{"formula": "the reaction Ir(MeCp)(chd)* → Ir(MeCp)* + chd* on Ir(211) precovered with 7.7 O per nm²", "case": "1.82 nm² cell, chd: 1,3-cyclohexadiene", "xc": "rev-vdW-DF2", "remark": "the barrier may be far too high, as the path may not begin at the reactant's lowest pose; DFT didn't follow the whole path", "Ir-C bond length in the transition state (breaking bond) [angstrom]": 2.15, "magnitude of the TS imaginary frequency with the slab atoms held fixed [cm-1]": 55, "q_ads(TS), net Bader charge [e]": 1.35, "change in forward activation energy on including zero-point energy [eV]": 0.01}